Simulation summary

La₆Au₅Ga (space group Immm); DFT (r2SCAN); worst-axis resistivity scaling figure of merit ρ0 × λ 19.7 ×10⁻¹⁶ Ω m²
Rb₂CdCl₂F₂ (space group I4/mmm); hybrid DFT (HSE06); calculated bandgap 5.40 eV
Mg₂Au₅Ga (space group Pbam); DFT (r2SCAN); average volume per atom 17.1 Å^3/atom
NaCu3V4O12 (space group Im-3); DFT (r2SCAN); Cu atomic magnetic moment μ(Cu) 0.47 μB; V atomic magnetic moment μ(V) -0.50 μB; O atomic magnetic moment μ(O) 0.09 μB
ordered Ni₃Sn₀.₇₅Ge₀.₂₅ (space group P4/mmm); DFT (r2SCAN); mean Bader atomic volume of nickel 11.5 Å3; mean Bader atomic volume of tin 14.7 Å3; mean Bader atomic volume of germanium 12.6 Å3
Ni₂ZnIn (space group Fm-3m); DFT (r2SCAN); average Bader charge of Ni -0.31 e; average Bader charge of Zn 0.22 e; average Bader charge of In 0.39 e
EuRu₂Si₂ (space group I4/mmm), 151Eu Mössbauer spectrum; DFT (r2SCAN); europium isomer shift referenced to EuF₃ -6.2 mm/s; quadrupolar coupling constant at the Eu nucleus -24.61 mm/s; EFG tensor eigenvalue Vzz for Eu -19.6 ×10²¹ V/m²; (Vxx − Vyy)/Vzz at the Eu site 0.00
CsMnSb (space group P4/nmm); r²SCAN+rVV10; minimum Mn–Sb interatomic distance 2.80 Å; minimum Cs–Sb interatomic distance 3.74 Å
BaSO₃ (space group Pm); DFT (r2SCAN); energy above the ground-state hull 100 meV per atom; cohesive energy Ec 5.05 eV atom⁻¹; ρ_calc 4.33 g/cm³; vs experiment: BaSO3 (monoclinic, P21/m): density = 4.44 g/cm³ (298 K)
CsNdHgSe₃ (space group Cmcm); r²SCAN+rVV10 shifted to the HSE06 gap; a-axis refractive index at 589 nm 2.70; refractive index at 589 nm for light polarized along b 2.53; index of refraction for c-polarized light (589 nm) 2.78
KLi2LaSb2 (space group P-3m1); r²SCAN+rVV10 shifted to the HSE06 gap; calculated E_onset − Eg 0.60 eV; threshold energy for direct absorption of 10 per micrometer 1.77 eV; direct absorption coefficient at 589 nm 35 per μm; maximum theoretical PV efficiency for a 0.5-micrometer-thick absorber (direct absorption only) 16.2 %
C₁₂H₁₇Cl₃N₂Pd (space group P-1); r²SCAN+rVV10 shifted to the HSE06 gap; refractive index at 589 nm in a direction 26° from the b axis 1.72; refractive index at 589 nm in a direction 24° from the a axis 1.86; principal refractive index at 589 nm (axis inclined 61° to c) 1.99
tetragonal SrZrO₃ (space group I4/mcm); hybrid DFT (HSE06); calculated minimum direct energy gap 5.30 eV; calculated electronic band gap Eg with SOC included 5.20 eV
Ba6Tc2ON6 (space group R-3); DFT (r2SCAN); Ba atomic magnetic moment μ(Ba) 0.03 μB; Tc atomic magnetic moment μ(Tc) 0.18 μB; O atomic magnetic moment μ(O) 0.03 μB
YbCmTe₃ (space group Cmcm); r²SCAN+rVV10; Yb atomic magnetic moment μ(Yb) -0.49 μB; μCm 6.85 μB
Dy₃Se₄ (space group I-43d); DFT (r2SCAN); unscreened Drude ħω_p 2.56 eV; lowest plasmon energy 18.09 eV; solar absorptance of an opaque sample 70 %; fraction of daylight transmitted by a 10-nm-thick film 73 %; avg. Im ε_inter for λ from 800 to 2500 nm 5.9
Ba3BiAs (space group P21/c); hybrid DFT (HSE06); calculated bandgap 0.99 eV
AgBO₂ (space group C2/c); hybrid DFT (HSE06); calculated bandgap 3.19 eV
Ti4Bi2P (space group I4/mcm); DFT (r2SCAN); avg. Im ε_inter for λ from 800 to 2500 nm 29
ordered K₁.₅Na₀.₅S (space group Ibam); r²SCAN+rVV10; absolute value of the nuclear quadrupole coupling constant of sulfur 2.47 MHz; highest-frequency S NQR line 1.41 MHz
Bi6TaO12 (space group R-3); DFT (r2SCAN); DOS at the Fermi level (SOC included) 0.48 per eV per atom
La₃P₂ (space group P-3m1); r²SCAN+rVV10; imaginary part of the interband dielectric function at 0.5 eV 43; imaginary part of the interband dielectric function at 0.75 eV 28; imaginary part of the interband dielectric function at 1 eV 19; imaginary part of the interband dielectric function at 1.25 eV 13; imaginary part of the interband dielectric function at 1.5 eV 9.5; imaginary part of the interband dielectric function at 2 eV 3.5
Pd₃Cu₂Zn (space group P-3m1); DFT (r2SCAN); minimum Pd–Cu interatomic distance 2.57 Å; minimum Pd–Zn interatomic distance 2.59 Å
KAu4In6 (space group P-6m2); DFT (r2SCAN); imaginary part of the interband dielectric function at 3 eV 8.4; imaginary part of the interband dielectric function at 5 eV 3.0